{"formula": "Pt2RuNiSi4", "sg": "Pm, #6", "xc": "GGA-PBEsol", "lattice constant a [Å]": 5.409, "lattice constant b [Å]": 3.400, "lattice constant c [Å]": 5.996, "density [g/cm³]": 9.971, "mean distance to the nearest neighbour [Å]": 2.366, "mean distance from Ru to its 10 nearest neighbours [Å]": 2.583}
{"formula": "ordered W0.5Mo0.5Te2", "sg": "Pmn2_1, #31", "xc": "PBE+D3(BJ)", "lattice constant a [Å]": 3.488, "lattice constant b [Å]": 6.286, "lattice constant c [Å]": 13.45, "density [g/cm³]": 8.899, "mean distance to the nearest neighbour [Å]": 2.740, "mean spacing of the layers [Å]": 6.725}
{"formula": "alpha-Sn", "sg": "Fd-3m", "xc": "GGA-PBE", "lattice constant a [Å]": 6.645, "density [g/cm³]": 5.375, "mean distance to the nearest neighbour [Å]": 2.877, "shortest distance between two atoms other than H [Å]": 2.877, "experiment": "a = 6.489 Å (alpha), density = 5.75 g/cm³ (grey tin, 293 K)"}
{"formula": "B4 magnesia", "case": "at a (0001) biaxial strain of +2.25%", "xc": "GGA-PBE", "lattice constant a [Å]": 3.386, "lattice constant c [Å]": 4.854}
{"formula": "fluorite-type nickel disilicide", "xc": "GGA-PBEsol", "lattice constant a [Å]": 5.389, "density [g/cm³]": 4.874, "mean distance to the nearest neighbour [Å]": 2.334, "shortest distance between two atoms [Å]": 2.334, "experiment": "a = 5.393 Å (CaF2 type), density = 4.828 g/cm³ (X-ray)"}
{"formula": "Pb2ZrTiO6", "sg": "P4mm", "xc": "GGA-PBEsol", "lattice constant a [Å]": 3.989, "lattice constant c [Å]": 8.429}
{"formula": "Laves phase CsBi2", "case": "antimony substitutional on bismuth, substitution level 1/16", "xc": "GGA-PBE", "lattice constant a [Å]": 9.802, "mean distance from the doped site to its 6 nearest neighbours [Å]": 3.445, "change in volume per atom [%]": -0.594}
{"formula": "IrCo3", "sg": "P-6m2, #187", "xc": "GGA-PBE", "lattice constant a [Å]": 2.614, "lattice constant c [Å]": 8.184, "density [g/cm³]": 12.65, "mean distance to the nearest neighbour [Å]": 2.503, "mean distance from Ir to its 12 nearest neighbours [Å]": 2.617}